Simulation summary

When the reaction Ru(C2H5)Cl3* + H* → RuCl3* + C2H6* on Ru(0001) is calculated with rev-vdW-DF2 (remark: this method puts whole depositions too far uphill), the reaction energy with each species adsorbed separately is 0.56 eV.

We ran r²SCAN molecular dynamics on the C recoil in C (space group Fd-3m, #227) ([-0.04 -0.73 1] recoil in a 184-atom cell at 0 K, 4-fold C coordination, launched 35° from the vector to a bonded neighbour, initial line of flight passing 0.4 Å from the C atom 2.5 Å ahead) (remark: not checked against measurements) and found that its threshold displacement energy for any permanent damage is 26.0 eV and its displacement threshold T$_{d}$ for generating any Frenkel pair is 59.0 eV.